Simulation summary

## a-Si3N4 with 4.3 F/nm² and 4.3 NH/nm², tetrakis(ethylmethylamido)hafnium adsorbed, at a gas pressure of 10 Pa, in a 1.16 nm² simulation cell
transition-state theory on rev-vdW-DF2//r2SCAN+rVV10 results
remark: not checked against measurements; crowded by its periodic images; one patch of a glass that a learned potential made; the slab has a lower form
log10 of the equilibrium fractional coverage by the intact molecule, ignoring reactions (250 °C): -8.5

## pristine W(110), reaction Mo(cht)(CO)3 → C10H7MoO3* + H* (by C-H scission; Mo(cht)(CO)3 = tricarbonyl(cycloheptatriene)molybdenum) at a full inhibitor layer of butanethiol (bound by BuSH → C4H9S* + ½ H2; 6.1 per nm²), at a gas pressure of 10 Pa, in a 1.48 nm² simulation cell
transition-state theory on optB88-vdW//r2SCAN+rVV10 results
remark: not checked against measurements; from a constrained structure, not a true saddle; the inhibitors move aside, over an unknown barrier; with estimated vibrations
log10 of the reaction probability per collision (250 °C): -76.4